DFT results

B2GP-PLYP-D3(BJ)//ωB97X-D3(BJ) run on the gas-phase dissociative electron attachment e⁻ + TiHF2 → TiHF⁻ + F (remark: not checked against measurements; a ground state's spin is unsure) finished: thermochemical threshold at 0 K = 5.82 eV
CCSD(T)//ωB97X-D3(BJ) run on electron-impact fragmentation of B(O)H gas into the cation BH⁺ and the atomic anion O⁻ (remark: not checked against measurements) finished: thermochemical threshold at 0 K = 17.83 eV